DFT results

formula, space group, system, functional, remark, result
interstitial H near the interface of amorphous Al2O3 on amorphous Si3N4, -, "2.4 Å into the amorphous Si3N4 from interface 2, bonded to 1 N at charge +1, bonded to 1 Si at charge -1", DFT-HSE06, one site in one model; a metastable level; not converged with the cell's size; this method missed its lab check, "vertical charge transition level above the VBM of amorphous Si3N4 (charge 0 → -1) 1.47 eV; E(q = -1, geometry of q = 0) − E(q = -1, relaxed geometry) 0.91 eV; ΔQ between the relaxed geometries of charge states 0 and -1 1.8 amu^½ Å"
alpha-Al2O3, -, "Ta in an interstitial position (Ta(i)), charge -1, spin 1, about C1 symmetry", PBEsol on HSE06 geometries, this charge is never the stable one; the ground state is unsure, sum of Al atomic spin populations 0.30 electrons; sum of O atomic spin populations 0.55 electrons; sum of Ta atomic spin populations 1.15 electrons
amorphous In-Ga-Zn oxide (In:Ga:Zn = 5:1:6), -, "O atom (bonded to 4 Zn; 3.08 Å from the defect) at an O vacancy holding two H (charge +2; as one H on metal and a hydroxyl; the missing O was bonded to 1 In and 2 Zn; nearest metals Zn at 1.9 Å, Zn at 2.0 Å, In at 2.2 Å, Zn at 2.7 Å and Zn at 3.1 Å)", DFT-r2SCAN, "not checked against measurements; a learned potential made the glass; without the cell's charged background, about 0.2 eV higher per unit of positive charge; with the core hole its sign may differ", initial-state ΔBE(O 1s) vs. the O mean in the defect-free film 0.05 eV; initial-state ΔBE(O 1s) vs. the same atom without the defect -0.01 eV
substitutional N on an O site near the amorphous SiO2/amorphous InGaZnO4 interface, -, "5.5 Å into the amorphous SiO2 from interface 1, at a site bonded to 2 Si", DFT-HSE06, one site in one model, "total spin magnetisation in charge state -1 0.00 Bohr magnetons; nearest-neighbour distance of the N atom (N–Si), q = -1 1.605 Å; intrinsic atomic orbital (IAO) partial charge of N in charge state -1 -1.23 e"
unsupported 6-cation-layer ZrO2 (101) slab cleaved from the tetragonal P42/nmc phase, -, "indexed on a 3.6 × 3.6 × 5.2 Å cell, bare, doped with 1 Ce for Zr per 45 Å² cell, dopants in the middle layers", one-shot HSE06 on r²SCAN+rVV10 orbitals and geometries, not checked against measurements, E_sol per Ce (fluorite CeO2 → monoclinic ZrO2) 0.275 eV per Ce
β-Si3N4(0001) termination carrying 6.0 NH2 + 6.0 NH per nm², -, "C atom (in a molecule with no bond to the surface; bonded to 3 H and C) of intact adsorbed Si(nPr)(OMe)3, coverage 0.67 per nm²", PBEsol ΔSCF on r²SCAN+rVV10 geometries, not checked against measurements, core-level C 1s binding-energy shift (relative to C bonded to 3 H and C in gaseous Si(nPr)(OMe)3) -1.11 eV
CuAu-I ordered InGaAs2, P-4m2, "Au migration by the interstitial mechanism, an ordered alloy, path: the lowest for long-range travel within one plane, charge +1", DFT-HSE06, a rival form or path lies close; not checked against measurements, "migration volume (positive if pressure raises the barrier) -6.3 Å3; dE_m/dε for in-plane biaxial strain, (001) plane (ε > 0 in tension) 52 meV/%; min. dE_m/dε over orientations (uniaxial stress ∥ [100], tetragonal cell, tensile ε > 0) -23 meV/%; upper limit over orientations of the change in hopping barrier per unit tensile strain, uniaxially stressed along [100] of the tetragonal cell 74 meV/%"
wurtzite GaN, P63mc, "Mn on Ga's site next to interstitial Li, charge 0, spin 5/2, about Cs symmetry, nucleus: Li with 3 N at 1.94 to 1.99 Å, 1 Mn at 2.31 Å and 5 Ga at 2.33 to 2.45 Å, part of the defect, 2.31 Å from the atom with the most spin", r²SCAN on HSE06 geometries, -, isotropic HFCC of ⁷Li 2.25 MHz; dipolar HFCC A_dip of ⁷Li (A∥ = A_iso + 2A_dip) 2.35 MHz; quadrupole coupling constant χ(⁷Li) -0.15 MHz; integrated spin magnetization in the atom's Voronoi volume 0.038 electrons
rutile SnO2, P42/mnm, "Zn on Sn's site, charge 0, spin 1, about C2v symmetry, nucleus: Zn with 4 O at 1.98 to 2.08 Å, part of the defect, 2.32 Å from the atom with the most spin", r²SCAN on HSE06 geometries, "a lower, rearranged state exists", quadrupole coupling constant of ⁶⁷Zn 17.5 MHz; integrated spin magnetization in the atom's Voronoi volume -0.007 electrons
beta-Ga2O3, C2/m, "Ca on Ga's site next to Zr on Ga's site, charge +1, spin 1/2, on the Ga site with 6 O at a mean 2.00 Å and the Ga site with 6 O at a mean 2.00 Å, about C1 symmetry, nucleus: Ga with 6 O at 1.94 to 2.08 Å, 4.35 Å from the atom with the most spin", DFT-HSE06, -, ⁶⁹Ga quadrupolar coupling constant C_Q 12.0 MHz; quadrupole asymmetry parameter 0.27; integrated spin magnetization in the atom's Voronoi volume 0.000 electrons; d-orbital spin population in the atom's PAW sphere 0.001 electrons
bare (-111) surface of monoclinic ZrO2, -, "band of the rock of CH3 bonded to N (mixed with the antisymmetric N-C stretch of CH3 bonded to N; the 3rd highest in wavenumber of 3 such; one mode per cell) at the reacting site after the step SiMe3(NMe2) → SiMe3* + NMe2*, 1.3 nm² cell", rev-vdW-DF2, such values missed their lab check in r2SCAN+rVV10; the product may have lower forms, harmonic wavenumber 1014 cm⁻¹
reaction Si2H6* → SiH3SiH2* + H* on Si-terminated NiSi2(111) precovered with 1.7 PF3 per nm², -, 1.15 nm² cell, rev-vdW-DF2, -, "Si-H separation at the saddle point for the dissociating bond 1.67 Å; ν_imag of the transition state (magnitude, slab frozen) 363 cm⁻¹; net QTAIM charge on the adsorbate in the transition state -0.18 e; ZPVE correction to the forward barrier height -0.10 eV"
h-BN, "P63/mmc, No. 194", "B vacancy neighboring N on the B site (VB–NB), at the measured lattice, charge 0, spin 1/2, about Cs symmetry", r²SCAN on HSE06 geometries, -, sum of B atomic spin populations 0.01 electrons; sum of N atomic spin populations 0.99 electrons
densified amorphous SiO2 network, -, "reaction Si-O + HCl → Si-Cl + H-O of one molecule with one Si-O bond, at one 1.63 Å bond picked as typical, with the attacked Si bonded to 4 O, and the leaving O to 2 Si at an angle of 124° to the bond", r²SCAN+rVV10, "barely checked against measurements; the glass is a bond-switching model; probably about 0.2 eV too low, to judge by coupled cluster on molecules; the attacked bond doesn't fully break", E_TS (vs. free gas + empty glass) 2.23 eV; E_TS − E(lowest state of the molecule beside the bond) 0.91 eV
zinc-blende AsGa, -, "Ga vacancy neighboring Be at the Ga position (VGa–BeGa), net spin 3 μB at charge -1 and 2 μB at charge -2, in a metastable form at charge -1", DD-r²SCAN + one-dimensional multiphonon theory with HSE06 coupling, "the spin is unsure; the pair isn't bound at some charges; from an extrapolated curve; near or past the s-wave limit, so it only shows fast capture; such values missed their lab check badly, and real capture can be far faster", hole capture cross section by direct multiphonon emission at 300 K for the defect in charge state -2 2.6e-14 cm²
Cu(111) (clean), -, "band of the skeletal bend at C bonded to Mo and O (mixed with the skeletal bend at Mo bonded to five C and four Cu; the 2nd highest in wavenumber of 3 such; 4 modes per cell) at the reacting site after the step Mo(CO)6 → Mo(CO)5* + CO*, 0.9 nm² cell", r²SCAN+rVV10, not checked against measurements; the product may have lower forms, IR intensity per cell with the field normal to the surface 4.1 km/mol